Calculated properties

## SrC4O4 in C2/m
r2SCAN results
mass density: 2.58 g/cm^3
atomisation energy per atom: 6.07 eV per atom

## In4 Pb1 Sr6 in P4/mmm
r2SCAN results
volume: 36.3 Å³/atom

## B1 Ga2 O6 Sc1 in P21/m
PBEsol results
volume: 11.0 Å³/atom

## Ca1 Hg1 K2 in Pbcm
r2SCAN+rVV10, for the best-conducting or the mean polarisation results
energy of the lowest-lying plasmon mode for the most conducting or the mean polarization: 3.59 eV

## Br1 F1 O1 W1 in Immm
r2SCAN+rVV10 results
volume: 17.1 Å³/atom

## Ca3 Hf8 Li2 N12 in R-3m
r2SCAN+rVV10 results
volume: 11.8 Å³/atom

## Cu1 K1 S1 in Pnma
r2SCAN+rVV10 results
mass density: 2.61 g/cm^3
decomposition energy ΔEd (compound minus competing phases): 36 meV/atom
atomisation energy per atom: 3.53 eV per atom

## Si1 Ti1 Zn1 in P4/nmm
r2SCAN results
total magnetic moment per atom: 0.00 μB per atom

## Br1 Cl1 F1 Rb1 in P4mm
at 0 K, r2SCAN results
largest linear electro-optic coefficient at constant strain: 9.97 pm/V
clamped n³r along the optimal direction: 77.7 pm/V
highest ratio of constant-strain n³r to relative permittivity along the field: 5.57 pm/V

## Sn1 Ta2 in Cmcm
r2SCAN results
volume: 18.9 Å³/atom

## Al1 Bi1 O4 Sr1 in Cm
r2SCAN results
static εr: 34.9

## LaMgSiB3 in P4/mmm
r2SCAN results
volume: 14.8 Å³/atom

## Li1 O6 Sb1 Te1 in R3
r2SCAN results
electron DOS mass: 0.54 m_0
lightest principal electron mass: 0.43 m_0
maximum directional electron effective mass: 0.64 m_0
hole density-of-states effective mass: 10.78 m_0
smallest principal effective mass of holes: 3.07 m_0
hole effective mass in the heaviest direction: 4.99 m_0

## As1 Li1 Ni1 in Pnma
r2SCAN results
solar absorptance of a flat surface: 40 %
plasmonic quality factor −ε1/ε2 at 633 nm: 0.51
reflectivity R(λ = 633 nm): 56 %
luminous transmittance in daylight (10 nm film): 40 %
reflectance difference between polarizations at 633 nm: 21 points
average interband ε2 from 800 to 2500 nm: 32.5

## Ca2 H3 O6 Sb1 in P63cm
r2SCAN results
total magnetic moment per atom: 0.00 μB per atom

## Hg1 P1 Pd5 in P4/mmm
PBEsol results
phonon-limited resistivity along the most conductive direction at 300 K: 10.36 uOhm cm
electrical resistivity anisotropy ratio (max/min): 1.03
resistivity due to phonon scattering at 77 K, calculated with Ziman's formula: 1.81 uOhm cm
relative temperature coefficient of the electron-phonon resistivity, d(ln ρ)/dT, at 300 K: 0.36 % per K
Drude transport lifetime τtr at T = 300 K: 20.3 fs
unscreened plasma energy ħω_p calculated with the PBEsol functional: 4.80 eV